Crystal	Space group	Theory	Formation energy [eV per atom]
silane	Cmcm, No. 63	DFT-PBEsol	0.4